DFT results

Q: What does DFT-PBE give for Au in Im-3m (remark: doubtful)?
A: The average DOS within approximately ±0.2 eV of the Fermi level is 0.294 states/eV per atom.

Q: What does DFT-PBE give for RbBi2 in Fd-3m (+2% biaxial strain in the (001) plane, other dimensions held) (remark: doubtful: the k-mesh, or the interpolation on it, may be too coarse)?
A: The average DOS within approximately ±0.2 eV of the Fermi level is 0.675 states/eV per atom.

Q: What does DFT (LDA) give for GePt3S4 in Pmmm, #47 (on the lattice of SnPt3S4)?
A: The average DOS within approximately ±0.2 eV of the Fermi level is 0.280 states/eV per atom.

Task: estimate the DFT-PBEsol result for PtPd in P4/mmm, #123 (on the lattice of FePd).
Answer: average DOS within approximately ±0.2 eV of the Fermi level 1.539 states/eV per atom and mean Fermi velocity ⟨v_F⟩ 3.991 10⁵ m/s